DFT results

(010)-oriented Ba<sub>5</sub>Bi<sub>2</sub>O<sub>2</sub> surface (C2/m), 11.1 Å thick by HISS → calculated band gap 0.4 eV